r²SCAN on HSE06 geometries predicts that K on Ga's site in β-Ga2O3 in C2/m (charge -1, spin 1/2, on the Ga site with 6 O at a mean 2.00 Å, about C1 symmetry, nucleus: Ga with 6 O at 1.94 to 2.08 Å, 4.13 Å from the atom with the most spin) (remark: this charge is never the stable one; the isotropic part lacks core polarization; in a test radical the isotropic part was over 25% off the all-electron value) has an isotropic hyperfine parameter a(⁶⁹Ga) of -16.5 MHz and an axial hyperfine coupling constant b of ⁶⁹Ga (with A∥ = a + 2b) of 1.22 MHz. DD-PBE0 on HSE06 geometries predicts that Ge<sub>Ga</sub>-Ca<sub>Ga</sub> in GaN (gallium mononitride) (charge +1, spin 1/2, about C1 symmetry, nucleus: Ga with 4 N at 1.92 to 1.96 Å, 1.96 Å from the atom with the most spin, the higher in isotropic coupling's size of 2 such) (remark: the isotropic part lacks core polarization) has an isotropic hyperfine parameter a(⁶⁹Ga) of -93.1 MHz and an axial hyperfine coupling constant b of ⁶⁹Ga (with A∥ = a + 2b) of 1.76 MHz.